{"compound": "C2H2* dissociation to CHC* and H* on the Al/Rh-terminated RhAl(110) surface at a preadsorbed Al coverage of 15.8 nm⁻²", "system": "1.01 nm² surface supercell", "method": "r2SCAN+rVV10//rev-vdW-DF2", "remark": "the same calculation in rev-vdW-DF2 missed its lab check on clean surfaces' barriers; the surface itself rearranges", "activation energy from the adsorbed reactant [eV]": 1.86, "TS energy vs. gas-phase reactant [eV]": -0.27, "transition-state destabilization relative to the clean surface, both energies referenced to the gas (positive = less stable) [eV]": 0.84}
{"compound": "IrSi", "space_group": "Pnma", "system": "vacancy-assisted Pt migration, replacing iridium, paired with an iridium vacancy, b the shortest and c the longest axis", "method": "RPBE on r2SCAN geometries", "remark": "the same calculation in r2SCAN missed its lab check; an upper bound", "diffusion activation energy at constant vacancy concentration [eV]": 2.74}
{"compound": "perovskite-type BaZrO3 incorporating 1 Ga on the Zr sublattice and 1 H in the interstices per 8 formula units", "system": "cell relaxed to zero stress, most favorable configuration found, in space group Pm, pseudocubic coordinate system with a ≤ b ≤ c", "method": "r2SCAN+rVV10", "remark": "not checked against measurements; its symmetry isn't settled; includes local shifts around the defects", "mean polar displacement Δ_Zr along a [Å]": 0.006, "average Zr polar off-centering along b [Å]": 0.000, "c component of the average Zr polar displacement [Å]": 0.028, "point-charge polarization with formal ionic charges [μC/cm²]": 0.8}
{"compound": "AlI3(ads) → AlI2(ads) + I(ads) on acac-precovered (2.4 nm⁻²) Al/Ni-terminated NiAl(110)", "system": "1.64 nm² cell, acac: acetylacetonate", "method": "optB88-vdW//rev-vdW-DF2", "remark": "the same calculation in rev-vdW-DF2 missed its lab check on clean surfaces' barriers; the saddle has no imaginary mode on a rigid slab; DFT didn't follow the whole path", "TS energy vs. gas-phase reactant [eV]": -1.54}
{"compound": "zinc-blende GaAs", "space_group": "F-43m", "system": "Be on Ga's site next to a vacancy of As, charge 0", "method": "r2SCAN", "remark": "such values missed their lab check, which had only other elements; one k-point can split like atoms by about 0.3 eV", "initial-state contribution to the Ga 2p XPS binding-energy shift from the pristine crystal, averaged over 2 atoms 2.9 Å from the defect centre [eV]": 0.42, "Ga 2p XPS binding energy shift from the pristine host (initial-state approximation, one atom 3.6 Å away from the defect center) [eV]": 0.66, "initial-state contribution to the Ga 2p XPS binding-energy shift from the pristine crystal, averaged over 2 atoms 4.0 Å from the defect centre [eV]": -0.05, "initial-state contribution to the Ga 2p XPS binding-energy shift from the pristine crystal, averaged over 3 atoms 4.8 Å from the defect centre [eV]": -0.04}
{"compound": "amorphous In-Ga-Zn oxide (In:Ga:Zn = 10:1:1)", "system": "O atom (bonded to 3 In and 1 Zn; 2.75 Å from the defect) at an O vacancy holding one H (charge +1; as H on metal; the missing O was bonded to 1 In, 1 Ga and 1 Zn; nearest metals Ga at 1.8 Å, Zn at 2.0 Å, In at 2.2 Å, In at 3.3 Å and In at 3.7 Å)", "method": "LAK on r2SCAN geometries", "remark": "such values missed their lab check; a learned potential made the glass; the structure isn't a minimum in HSE06; the sign means little, as η is near 1", "¹⁷O quadrupole coupling C_Q (eQV_zz/h) [MHz]": 1.87}
{"compound": "a single Re adatom on Mo(110)", "system": "unreacted with the surface", "method": "RPBE", "remark": "the same calculation in r2SCAN+rVV10 missed its lab check", "energy required to remove the adatom from the surface to vacuum as a free atom [eV]": 5.87}
{"compound": "AlV2C", "space_group": "P63/mmc", "system": "Fe_i migration", "method": "r2SCAN", "remark": "not checked against measurements", "migration barrier within the (001) plane [eV]": 0.33, "E_m (3D), upper bound [eV]": 4.74, "highest saddle-point energy along the Fe diffusion path relative to bulk Fe [eV]": 3.45}
{"compound": "Ga-Zn-O in the amorphous phase (Ga:Zn at. ratio 1:1)", "system": "Zn atom (with a share of the trapped electrons; neighbours O at 2.00, 2.08 and 2.24 Å; nearest metal Zn at 2.42 Å; 2.84 Å from the defect) at an O vacancy holding one H (charge -1; as H on metal; the missing O was bonded to 1 Ga and 2 Zn; nearest metals Ga at 1.7 Å, Zn at 2.0 Å, Zn at 2.3 Å, Zn at 2.8 Å and Ga at 3.6 Å)", "method": "r2SCAN", "remark": "a learned potential made the glass; it may ionize in a larger cell; metals trap two of the electrons", "Δn_s in the atomic sphere relative to the same atom without the defect": 0.10}
{"compound": "the reaction Si3H8* → SiH3SiH2* + SiH3* on Ni-terminated δ-Ni2Si(100) (axes b < a < c) precovered with 2.9 CH2CHCH2 per nm²", "system": "1.05 nm² cell", "method": "harmonic transition-state theory on rev-vdW-DF2", "remark": "this method missed its lab check on clean surfaces' barriers; the layer rearranges into a higher form than its reference, and a lower one may exist; an adsorbate has partly split; it may split as it lands", "log10(k_f/s⁻¹) at 200 °C": 6.2, "log10(k_f/s⁻¹) at 300 °C": 7.4, "log10(k_f/s⁻¹) at 400 °C": 8.3}
{"compound": "wurtzite GaN", "space_group": "P63mc", "system": "Li-for-Ga substitution complexed with a Zn-for-Ga substitution, total spin moment of 1 μB in the 0 charge state and 2 μB in the -1 charge state, with a metastable structure in the -1 charge state", "method": "HSE06", "remark": "such barriers missed their lab check, and real ones can be far lower", "classical electron capture barrier at charge 0 from the configuration coordinate diagram [eV]": 0.10}
{"compound": "Ge(100)-p(2×2) (clean, buckled dimers)", "system": "band of the antisymmetric C-H stretch of CH3 bonded to N (the lower in wavenumber of 2 such; one mode per cell) at the reacting site after the step Hf(NEtMe)4 → Hf(NEtMe)3* + NEtMe*, 1.3 nm² supercell", "method": "rev-vdW-DF2", "remark": "the product may have lower forms", "mean length of the bonds involved in the stretch [Å]": 1.111}